First-principles data

When an Al<sub>5</sub>CoRu<sub>4</sub>(101) slab (P4/mmm, No. 123) (11.6 Å thick layer) is calculated with LDA (remark: doubtful: it includes the strain energy of another functional's geometry), the surface energy is 3.0 J/m².

When Ge<sub>2</sub>IrPd (Pmn2<sub>1</sub>, No. 31) is calculated with r2SCAN+SOC (remark: doubtful: it includes the strain energy of another functional's geometry), the enthalpy of formation is -0.4 eV/atom.

When the (110) surface of PaO2 (Fm-3m) (3.8 Å film) is calculated with r2SCAN-L, the WF is 2.3 eV.

We ran r2SCAN+rVV10 on a neutral missing rhodium atom in AgGeRhS<sub>4</sub> (Imma, No. 74) (28-site supercell) (remark: doubtful: the moment doesn't fit the electron count, so bands are partly filled on this k-mesh) and found that its net μ<sub>spin</sub> per cell is 2.234 μ_B and its largest atomic spin magnetic moment is 0.227 μ_B.

We ran rVV10 on a nanosheet of Al<sub>2</sub>Mg<sub>2</sub>Se<sub>3</sub>Te<sub>2</sub> (P-3m1, No. 164) (1-layer) and found that its cleavage energy E<sub>cl</sub> is 0.3 J/m².

When a neutral interstitial hydrogen atom in Pt<sub>3</sub>Te<sub>8</sub> (R-3, No. 148) (supercell of 33 atoms, under tellurium-rich conditions) is calculated with r2SCAN, the defect formation enthalpy ΔH<sub>f</sub> is 0.6 eV.

When a Mo<sub>5</sub>V<sub>4</sub>(110) slab (I4/mmm, No. 139) (19.4 Å thick layer) is calculated with HSE06, the WF is 4.7 eV.

When AlNbRh<sub>2</sub> (P4/mmm, No. 123) is calculated with r2SCAN, the a is 2.888 Å, the c lattice constant is 6.925 Å, the ρ is 9.367 g/cm3, the average nearest-neighbour interatomic distance is 2.623 Å and the shortest interatomic distance d<sub>min</sub> is 2.566 Å.

We ran PBEsol on Ca<sub>2</sub>Ni<sub>11</sub>PdTa<sub>2</sub> (I4/mmm, No. 139) and found that its mean atomic volume is 13 Å³ per atom.

When titanium (P6/mmm, No. 191) is calculated with SG4, the density of states within about 0.4 eV of the Fermi energy is 1.186 states/eV per atom.

When Ni5SiSeS (Cmcm) is calculated with SevenNet-0 (machine-learned potential) (remark: doubtful: it includes the strain energy of another functional's geometry), the enthalpy of formation is -0.4 eV/atom.

When Br<sub>3</sub>Li<sub>2</sub>Rb (Immm, No. 71) is calculated with HSE06, the calculated bandgap is 5.4 eV.